First-principles data

BiAsTeSe$_{2}$ (P3m1, no. 156) / r²SCAN+D4 / mean atomic volume: 28.3 Å^3/atom
KFe$_{2}$As$_{2}$ (I4/mmm, no. 139) / r²SCAN+rVV10 / mean atomic volume: 21.1 Å^3/atom
CaBiI (P2$_{1}$/m, no. 11) / r²SCAN+rVV10 / mean atomic volume: 32.5 Å^3/atom
BiTaNF$_{5}$ (P2$_{1}$/m, no. 11) / r²SCAN / mean atomic volume: 13.7 Å^3/atom
Th$_{2}$N$_{2}$ClF (P4mm, no. 99) / r²SCAN+rVV10 / mean atomic volume: 17.9 Å^3/atom
Cu$_{4}$ZrTe$_{4}$ (P$\bar{4}$3m, no. 215) / r²SCAN+rVV10 / mean atomic volume: 24.5 Å^3/atom
Zr(OH)$_{2}$F$_{2}$·5H$_{2}$O (P2/c, no. 13) / r²SCAN+rVV10 / mean atomic volume: 8.2 Å^3/atom
Y$_{2}$AuIn (Fm$\bar{3}$m, no. 225) / r²SCAN / mean atomic volume: 25.0 Å^3/atom
Pr3Ga5O12 (Pmc21) / r²SCAN / mean atomic volume: 11.3 Å^3/atom
Rb$_{2}$CuGaP$_{2}$ (Pmmn, no. 59) / r²SCAN+rVV10 / mean atomic volume: 25.0 Å^3/atom
BaTiGe$_{3}$O$_{9}$ (P$\bar{6}$c2, no. 188) / r²SCAN+rVV10 / mean atomic volume: 14.6 Å^3/atom
ZrTiO$_{4}$ (zirconium titanate) (I$\bar{4}$m2, no. 119) / r²SCAN / mean atomic volume: 12.9 Å^3/atom